Computed values

Calculations on the gas-phase dissociation SnMe3(dmae)⁻ → SnMe3 + dmae⁻ (dmae: 2-dimethylaminoethoxo) with ωB97M-V//ωB97X-D3(BJ) (remark: not checked against measurements; the ion is at best metastable; a dipole-bound anion wouldn't show in this basis) yield an E_diss at 0 K of 1.44 eV.